Calculated properties

PmIr2P2 (space group P4/nmm, No. 129) by r2SCAN => enthalpy of formation -1.13 eV/atom
sodium metaborate (NaBO2) (space group Fd-3m, No. 227) by PBE => enthalpy of formation -1.96 eV/atom [observed: NaBO2 (R-3c): formation enthalpy -975.7 kJ/mol (298 K)]
CsY(SO4)2 (space group P-3, No. 147) by HSE06 => enthalpy of formation -2.21 eV/atom
Tl2AgBSe4 (space group P-1) by r²SCAN+rVV10 => enthalpy of formation -0.26 eV/atom
Na2ThS3 (space group Immm, No. 71) by HSEsol => enthalpy of formation -1.81 eV/atom
ZrNi4As2 (space group P42/mnm) by r2SCAN => enthalpy of formation -0.57 eV/atom
Fe2CoPt (space group P4/mmm) by r2SCAN => enthalpy of formation -0.20 eV/atom
ZrCr2H4 (space group I41/a, No. 88), no spin by r2SCAN => enthalpy of formation -0.08 eV/atom